Calculated properties

AuMnHf2 [P4/mmm] (same cell size and shape as Hf2MoAu) was studied in r2SCAN, where its lowest q = 0 optical phonon frequency ν_opt (minus sign if imaginary) equals 79.64 cm⁻¹.

AuRuF6 [R-3] was studied in HSE06 (remark: not the ground state), where its lowest q = 0 optical phonon frequency ν_opt (minus sign if imaginary) equals 44.11 cm⁻¹.